Calculated properties

compound  space group  case  functional  net spin moment of the cell [μB]  largest spin moment on one atom [μB]
Bi$_{2}$Cs$_{2}$HgRb$_{2}$  R$\bar{3}$m  tin substituting for bismuth (SnBi), 1 in every 8 substituted  DD-r2SCANH  1  0.276